First-principles data

Sc3Pd2Ga3Si in P-62m, on the lattice of Sc3Pd2Al3Si | HSE06 (remark: doubtful) | density of states within about 0.2 eV of the Fermi level 0.220 states/eV per atom
Sc3Ag2Zn in P4/mmm | LDA | volume 18.0 Å³/atom
WHfMo2S8 in P-6m2, on the lattice of WTiMo2S8 | r²SCAN+D3(BJ) | mean distance to the nearest neighbour 2.424 Å | mean distance from the Hf site to its 6 nearest neighbours 2.471 Å
Sn3NbGa2N2 in P3m1 | r2SCAN | energy of formation 0.10 eV/atom
YPd2Al in P63/mmc, at 9 GPa | MN12-SX | density of states within about 0.2 eV of the Fermi level 0.431 states/eV per atom
Ta2ZrSi3C6 in P3m1 | PBEsol | energy of formation 0.03 eV/atom
B3 beryllium selenide, -2.4% biaxial strain in the (111) plane | CAM-B3LYP | computed smallest direct gap 8.359 eV | energy relative to the unstrained cell 15.12 meV/atom | mean in-plane stress, positive in tension -5.422 GPa; vs measured: unstrained BeSe (zincblende, F-43m): smallest direct gap = 5.5 eV (direct gap at zone centre)
Tl2SnPbBr6 in R3 | SevenNet-l3i5 (machine-learned potential) | lowest optical phonon at the zone centre (negative if imaginary) 25.67 cm⁻¹